Calculated properties

Sc2SbTe in R3m, #160, neutral Sc vacancy (V(Sc)) (site 1 of 2), 28-atom host supercell
functional: DFT (r2SCAN)
mean density of states in a window of roughly ±0.4 eV centred on EF: 0.450 states/eV per atom

ZrTiN in Pmmn, (100) surface, 9.5 Å film
functional: DFT-PBEsol
E_surf: 2.59 J m⁻²

Sr2AgZn in P4/mmm, (110) surface, 8.2 Å film
functional: hybrid DFT (HSE06)
vacuum work function: 2.70 eV

ZrPdGe in Pnma, #62, (001) facet, slab thickness = 11.5 Å
functional: hybrid DFT (HSE06)
computed band gap: 0.00 eV